First-principles data

Co₂Rh (P6₃/mmc), (101̄0) face / r²SCAN / work function φ 4.70 eV
Fe5BeB2 (I4/mcm), (102) surface / r²SCAN / work function φ 4.70 eV